Calculations on the cleavage of the Si–Si bond in the Si cluster model Si(SiH$_3$)(OH)$_2$-SiH$_3$ by aqueous F⁻ (explicit solvation by 4 further H2O, 1 mol dm⁻³ etchant, by an associative mechanism) with ωB97M-V/SMD//B3LYP-D4 (remark: this method missed its lab check; in ωB97M-V/SMD it lies below a neighboring minimum, so is no barrier from that side) yield a free energy of the third activated complex (H transfer) relative to the sum of the individual reactant free energies at 25 °C of 18.4 kJ mol⁻¹.

With ωB97M-V/SMD//B3LYP-D4, we obtain for the aqueous cleavage of the Ti-O bond of Ti(OH)3-OSi(OH)3 (a cluster model of a silicate of Ti) by HCl (3 further explicit waters, etchant at 1 mol/L, its parts already together, a path on which the metal first binds the new group) (remark: this method missed its lab check; the vibrations don't confirm a saddle; includes the metal's uptake of water; the metal may hold too few waters; forms with a further bridge, which can be much lower, were left out) a free energy at 25 °C of the third activated complex (cleavage of the Ti-O bond) with the separated reactants taken as zero of -2.5 kJ mol⁻¹.

Calculations on the inter-triangle Si-O bond of SiF-O at a corner of prism Si$_6$O$_9$ (other corners H, modelling SiO$_2$), cleaved by H$_3$PO$_4$ in water (explicit solvation by 3 further H2O, 1 mol dm⁻³ etchant, by an associative mechanism) with ωB97M-V/C-PCM//B3LYP-D4 (remark: this method missed its lab check; in ωB97M-V/SMD it lies below a neighboring minimum, so is no barrier from that side) yield a free energy of the third activated complex (H transfer) relative to the sum of the individual reactant free energies at 25 °C of 68.6 kJ mol⁻¹.

With LC-ωPBE-D3(BJ)/SMD//B3LYP-D4, we obtain for the aqueous cleavage of the Si-N bond of SiF3-N(CH3)SiH3 (a cluster model of SiCN) by HF with H3O⁺ (3 further explicit waters, etchant at 1 mol/L, its parts already together, associative path) (remark: this method missed its lab check; no saddle was found, so a constrained structure stands in for it) a free energy at 25 °C of the third activated complex (cleavage of the Si-N bond) with the separated reactants taken as zero of 15.4 kJ mol⁻¹.

Calculations on breaking of the Si–P bond of cluster SiF$_3$–PH$_2$ (model of phosphorus-doped Si) by OH⁻ ions in water (explicit solvation by 3 further H2O, 1 mol dm⁻³ etchant, by an associative mechanism) with ωB97M-V/SMD//B3LYP-D4 (remark: this method missed its lab check; in ωB97M-V/SMD it lies below a neighboring minimum, so is no barrier from that side) yield a free energy of the third activated complex (H transfer) relative to the sum of the individual reactant free energies at 25 °C of -37.7 kJ mol⁻¹.

With PBE0-D3(BJ)/SMD//B3LYP-D4, we obtain for the rupture of the Si–Si bond in SiH$_2$F-SiH$_3$ (a cluster representing silicon) by hydrolysis in aqueous medium with H$_3$PO$_4$ as promoter (explicit solvation by 3 further H2O, 1 mol dm⁻³ etchant, by an associative mechanism) (remark: this method missed its lab check; in ωB97M-V/SMD it lies below a neighboring minimum, so is no barrier from that side) a free energy at 25 °C of the third activated complex (2 hydrogen transfers) with the separated reactants taken as zero of 84.0 kJ mol⁻¹.

With LC-ωPBE-D3(BJ)/SMD//B3LYP-D4, we obtain for Hf-N scission by H$_3$PO$_4$ at an oxidized Hf nitride surface (aqueous, cluster model Hf(OH)$_3$-NHHf(OH)$_3$) (plus 3 explicit H2O, etchant conc. 1 M, route beginning with attachment of the incoming group to the metal) (remark: this method missed its lab check; no saddle was found, so a constrained structure stands in for it; includes the metal's uptake of water; the metal may hold too few waters; forms with a further bridge, which can be much lower, were left out) a free energy at 25 °C of the third activated complex (cleavage of the Hf-N bond) with the separated reactants taken as zero of -172.3 kJ mol⁻¹.

Calculations on the aqueous cleavage of the Ge-S bond of Ge(OH)3-SGeH3 (a cluster model of sulfur-passivated germanium) by HF (explicit solvation by 3 further H2O, 1 mol dm⁻³ etchant, by an associative mechanism) with LC-ωPBE-D3(BJ)/SMD//B3LYP-D4 (remark: this method missed its lab check; no saddle was found, so a constrained structure stands in for it) yield a free energy at 25 °C of the third activated complex (cleavage of the Ge-S bond) with the separated reactants taken as zero of 62.9 kJ mol⁻¹.

Calculations on scission of the In-O bond of In(OH)$_2$(H$_2$O)-OZn(OH)(H$_2$O)$_2$ by HF$_2$⁻ in aqueous medium, with In(OH)$_2$(H$_2$O)-OZn(OH)(H$_2$O)$_2$ a cluster model of an oxide of In, Ga, Zn or Sn such as IGZO or ITO (plus 3 explicit H2O, etchant conc. 1 M, route beginning with attachment of the incoming group to the metal) with LC-ωPBE-D3(BJ)/SMD//B3LYP-D4 (remark: this method missed its lab check; includes the metal's uptake of water; the metal may hold too few waters; forms with a further bridge, which can be much lower, were left out) yield a free energy at 25 °C of the third activated complex (2 hydrogen transfers) with the separated reactants taken as zero of -15.9 kJ mol⁻¹.

Calculations on Si-H cleavage, SiH(GeH$_3$)$_2$-H cluster for SiGe, OH⁻ with N(CH$_3$)$_4$⁺, aqueous (3 additional explicit water molecules, 1 M preassociated etchant, associative pathway) with ωB97M-V/SMD//B3LYP-D4 (remark: this method missed its lab check; in ωB97M-V/SMD it lies below a neighboring minimum, so is no barrier from that side) yield a free energy of the third activated complex (H transfer) relative to the sum of the individual reactant free energies at 25 °C of 48.5 kJ mol⁻¹.